{"formula": "Sr2CoZnO2Se2", "sg": "Cm, No. 8", "case": "F_O center (next to 1 Zn), 1 of 8 replaced", "xc": "HSE06", "remark": "doubtful", "total spin magnetic moment of the cell [μB]": 0.003, "maximum local spin moment [μB]": 2.354}
{"formula": "vacancy-ordered double perovskite K2TiCl6", "sg": "Fm-3m", "case": "Ba substituting for K, 1 in 8", "xc": "r²SCAN+D3(BJ)", "total spin magnetic moment of the cell [μB]": 1, "maximum local spin moment [μB]": 0.235}
{"formula": "spinel nickel orthogermanate", "case": "P_Ge center, 1 of 8 replaced", "xc": "r²SCAN+rVV10", "total spin magnetic moment of the cell [μB]": 31.07, "maximum local spin moment [μB]": 1.664}
{"formula": "RbAg3Te2", "sg": "P-1, No. 2", "case": "Co_Ag center (next to 7 Ag and 3 Te), 1 of 18 replaced", "xc": "GGA-PBEsol", "total spin magnetic moment of the cell [μB]": 2, "maximum local spin moment [μB]": 1.625}
{"formula": "Al2B5N7", "sg": "Cm", "case": "neutral B vacancy (site 1 of 3), 42-atom cell", "xc": "LDA", "total spin magnetic moment of the cell [μB]": 1, "maximum local spin moment [μB]": 0.542}
{"formula": "elpasolite Cs2KCuF6", "case": "S_F center, 1 of 24 replaced", "xc": "r²SCAN+D4", "total spin magnetic moment of the cell [μB]": 9, "maximum local spin moment [μB]": 1.223}
{"formula": "silver vanadium trioxide", "sg": "P1, No. 1", "case": "Zn_Ag center (site 2 of 4), 1 of 8 replaced", "xc": "GAM", "total spin magnetic moment of the cell [μB]": 1, "maximum local spin moment [μB]": 0.770}
{"formula": "calcium titanium trioxide", "sg": "Imma, No. 74", "case": "As_O center (4-fold site), 1 of 24 replaced", "xc": "GGA-PBEsol", "total spin magnetic moment of the cell [μB]": 1, "maximum local spin moment [μB]": 0.328}